## Ti4FeZn (110) (P4/mmm), film 10.4 angstroms in thickness
DFT (LDA) results
remark: doubtful: it includes the strain energy of another functional's geometry
E_surf: 2.3 J m⁻²

## LiYS2 (101) (I4_1/amd), film 9.7 angstroms in thickness
DFT (LDA) results
remark: doubtful: it includes the strain energy of another functional's geometry
E_surf: 0.6 J m⁻²

## Hf2RuRh (110) (P4/mmm), film 4.5 angstroms in thickness
DFT (PBEsol) results
E_surf: 2.0 J m⁻²

## AgCd2AlO4 (100) (I-42m), film 12.6 angstroms in thickness
DFT (r2SCAN) results
E_surf: 1.3 J m⁻²

## SrRuFeO6 (P312), (11-20) surface, 10.1 Å film
WC results
remark: doubtful: it includes the strain energy of another functional's geometry
E_surf: 0.7 J m⁻²

## CoNi2Zn (R-3m), (11-20) surface, 7.5 Å film
hybrid DFT (HSE06) results
remark: doubtful: it includes the strain energy of another functional's geometry
E_surf: 1.2 J m⁻²

## Ta5Mo (110) (P4/mmm), film 9.2 angstroms in thickness
DFT (r2SCAN) results
E_surf: 2.6 J m⁻²

## Co2Pt2Ni7 (110) (C2/m), film 9.7 angstroms in thickness
hybrid DFT (HSE06) results
remark: doubtful: it includes the strain energy of another functional's geometry
E_surf: 1.7 J m⁻²

## Y5Sn3 (I4/mcm), (100) surface, 11.9 Å film
DFT (PBEsol) results
E_surf: 1.2 J m⁻²

## LaRhSn2 (001) (Cmcm), film 6.9 angstroms in thickness
r2SCAN+SOC results
remark: doubtful: it includes the strain energy of another functional's geometry
E_surf: 1.0 J m⁻²

## elpasolite K2NaCrF6 (110), film 11.7 angstroms in thickness
N12 results
remark: doubtful: it includes the strain energy of another functional's geometry
E_surf: 0.4 J m⁻²

## ZrIrP (P-62m), (10-10) surface, 16.6 Å film
r2SCAN+SOC results
remark: doubtful: it includes the strain energy of another functional's geometry
E_surf: 2.1 J m⁻²